First-principles data

BiCo$_{3}$La$_{3}$ (space group P2$_{1}$/m) / DFT-r2SCAN / energy of formation: -0.31 eV/atom
Ba$_{2}$Ge$_{3}$In (space group Cm) / DFT-r2SCAN / energy of formation: -0.59 eV/atom
Ba2ZnF6 (space group Cmce) / DFT-r2SCAN / energy of formation: -3.67 eV/atom
AsCs$_{3}$S$_{11}$Ta$_{2}$ (space group P2$_{1}$/c) / r2SCAN+rVV10 / energy of formation: -1.03 eV/atom
Ca$_{2}$Cu$_{4}$GaGe$_{3}$ (space group P$\bar{4}$m2) / DFT-r2SCAN / energy of formation: -0.39 eV/atom
CoFeMn$_{2}$ (space group F$\bar{4}$3m) / DFT-r2SCAN / energy of formation: 0.04 eV/atom
Sb$_{3}$Se$_{4}$ (space group C2/m) / r2SCAN+rVV10 / energy of formation: -0.14 eV/atom
rhombohedral CsBiIn2I6 (space group R3) / r2SCAN+rVV10 / energy of formation: -0.71 eV/atom
Ag$_{2}$SrY$_{2}$ (space group P4/mbm) / DFT-r2SCAN / energy of formation: -0.12 eV/atom
BaGe$_{2}$Te$_{4}$ (space group I4/m) / r2SCAN+rVV10 / energy of formation: -0.56 eV/atom
Cs$_{2}$Re$_{2}$S$_{5}$ (space group R$\bar{3}$c) / r2SCAN+rVV10 / energy of formation: -0.95 eV/atom
ScFePH (space group P4/nmm) / DFT-r2SCAN / energy of formation: -0.86 eV/atom
Sr$_{3}$Zn (space group P4/mmm) / DFT-r2SCAN / energy of formation: -0.08 eV/atom
TiNiSi-type AlDyPd / DFT-r2SCAN / energy of formation: -0.94 eV/atom
EuKO$_{9}$P$_{3}$ (space group P$\bar{6}$c2) / DFT-r2SCAN / energy of formation: -2.59 eV/atom
Ba$_{2}$ISb (space group R$\bar{3}$m) / r2SCAN+rVV10 / energy of formation: -1.67 eV/atom
C$_{9}$H$_{10}$AgNO$_{3}$ (space group P2$_{1}$) / r2SCAN+rVV10 / energy of formation: -0.29 eV/atom
Ca$_{6}$Ga$_{2}$Sb (space group Immm) / DFT-r2SCAN / energy of formation: -0.55 eV/atom
BaCdCu$_{2}$F$_{8}$ (space group I422) / r2SCAN+U / energy of formation: -2.60 eV/atom
inverse perovskite InNTm$_{3}$ / DFT-r2SCAN / energy of formation: -1.22 eV/atom
Sc2Ru2Al (space group Immm) / DFT-r2SCAN / energy of formation: -0.55 eV/atom
NaS$_{3}$Tl (space group Cm) / r2SCAN+rVV10 / energy of formation: -0.51 eV/atom
RhSmSn (space group P$\bar{6}$2m) / DFT-r2SCAN / energy of formation: -0.94 eV/atom
LiO$_{16}$Ti$_{8}$ (space group P1) / r2SCAN+U / energy of formation: -3.22 eV/atom